Q: What does HSE06 give for AcAuTe (space group Pnma, No. 62)?
A: The calculated band gap is 0.65 eV.

Task: estimate the r2SCAN result for K₄Nb₃O₈(OH)₂ (space group Amm2, No. 38).
Answer: calculated band gap 0.00 eV

Task: estimate the r2SCAN result for YRhSi (space group P4/nmm, No. 129).
Answer: calculated band gap 0.00 eV

Task: estimate the HSE06 result for Li₃P₇ (space group R3c, No. 161).
Answer: calculated band gap 2.52 eV

Task: estimate the GW (G0W0 from r2SCAN) result for SiO₂N (space group R3, No. 146).
Answer: calculated band gap 10.36 eV

Task: estimate the r2SCAN result for Os₂NbGa (space group Fm3̄m, No. 225).
Answer: calculated band gap 0.00 eV

Q: What does HSE06 give for CuZn₂AlSe₄ (space group P4̄2c, No. 112)?
A: The calculated band gap is 2.23 eV.

Q: What does r2SCAN give for NaLiMgSn (space group F4̄3m, No. 216)?
A: The calculated band gap is 0.08 eV.

Task: estimate the PBE result for Eu₃Ge₅ (space group Cmcm, No. 63).
Answer: calculated band gap 0.00 eV

Q: What does HSE06 give for Lu₃RhO₆ (space group R3, No. 146)?
A: The calculated band gap is 3.93 eV.

Q: What does r2SCAN give for ThTi₂N₄ (space group P2₁/m, No. 11)?
A: The calculated band gap is 1.13 eV.

As measured, HfO2 (amorphous) has a band gap of 5.7 eV (electron energy loss spectroscopy).
Task: estimate the HSE06 result for HfO₂ (space group C2/m, No. 12).
Answer: calculated band gap 6.36 eV